Simulation summary

TaN (space group P-6m2), cleavage through a sheet of Pd on Ta sites in the (10-10) plane, WC-type structure, 2.95 Pd per nm² or 1 per 4 primitive cells of the plane, neutral cell, cut between atomic planes 1.70 Å apart, with N outermost on one side and Ta on the other by PBEsol on rescaled r²SCAN geometries (remark: not checked against measurements; may be of another magnetic state; the clean faces are a reconstruction, which may need heat to form) → relaxed ΔW_sep per Pd atom (bulk-to-surface E_seg, negative if embrittling) -0.48 eV, relative change in relaxed work of separation with respect to the pure crystal -5.4 %, ideal work of separation to form two relaxed surfaces 3.97 J/m^2